Calculated properties

Q: What does LDA give for the (11-20) surface of rhombohedral C1 Mn2 Zn1 (R3m) (8.4-Å-thick slab)?
A: The density of states within about 0.2 eV of the Fermi energy is 0.758 states/eV per atom, the spin polarization near the Fermi level is 3.95 % and the maximum local spin moment is 2.700 μB.

Q: What does r²SCAN+D3(BJ) give for a 2D form of triclinic Re1 Te4 W1 (P-1) (layer count 1)?
A: The density of states within about 0.2 eV of the Fermi energy is 0.315 states/eV per atom.

Q: What does mBEEF give for trigonal As1 Hg1 P1 (P3m1)?
A: The density of states within about 0.2 eV of the Fermi energy is 0.083 states/eV per atom.

Q: What does r²SCAN+SOC give for tetragonal Sn2 Y1 Zn1 (P4/nmm)?
A: The density of states within about 0.2 eV of the Fermi energy is 0.369 states/eV per atom.

Q: What does HSE give for cubic Cr1 Rh3 (Pm-3m)?
A: The density of states within about 0.2 eV of the Fermi energy is 0.688 states/eV per atom, the spin polarization near the Fermi level is 20.77 % and the maximum local spin moment is 3.212 μB.

Q: What does LDA give for a 2D form of monoclinic S3 Se1 Sn1 Ti1 (Cm) (2 layers thick)?
A: The density of states within about 0.2 eV of the Fermi energy is 0.289 states/eV per atom.

Q: What does GGA-PBEsol give for the (10-10) surface of Ag2V3S6Se (P-62m) (9.4 Å film)?
A: The density of states within about 0.2 eV of the Fermi energy is 0.389 states/eV per atom, the spin polarization near the Fermi level is 41.57 % and the maximum local spin moment is 0.557 μB.

Task: estimate the HISS+SOC result for the (1 0 0) surface of monoclinic Ba4 Ca2 Sr3 (C2/m) (9.0-Å-thick slab).
Answer: density of states within about 0.2 eV of the Fermi energy 1.641 states/eV per atom

Q: What does TM give for the (110) surface of MgRh3In2 (P4/mmm) (4.5 Å film)?
A: The density of states within about 0.2 eV of the Fermi energy is 0.804 states/eV per atom.

Q: What does GGA-PBEsol give for SrCuO2 (Cmcm)?
A: The density of states within about 0.2 eV of the Fermi energy is 0.170 states/eV per atom.

Task: estimate the r²SCAN result for the (0 0 1) surface of orthorhombic Ga1 Ti2 (Cmcm) (6.8-Å-thick slab).
Answer: density of states within about 0.2 eV of the Fermi energy 1.375 states/eV per atom

Q: What does GGA-PBEsol give for the (1 1 0) surface of tetragonal Hf1 Rh1 Sc1 Zn1 (P4mm) (4.6-Å-thick slab)?
A: The density of states within about 0.2 eV of the Fermi energy is 1.028 states/eV per atom.